formula & system & method & remark & C_Q(¹⁷O) [MHz] & η (EFG) \\
\hline
amorphous-phase InGaZnO$_{4}$ & O atom (neighbours Ga at 1.91 Å (which has 4 O), Ga at 1.96 Å (5 O), Ga at 1.97 Å (3 O), In at 2.47 Å (6 O); 3.25 Å from the defect) at an O vacancy (charge 0; the missing O was bonded to 1 Ga and 3 Zn; nearest metals Ga at 1.5 Å, Zn at 1.5 Å, Zn at 2.6 Å, Zn at 2.7 Å and Ga at 3.6 Å) & LAK on r²SCAN geometries & such values missed their lab check; a learned potential made the glass & -2.53 & 0.85 \\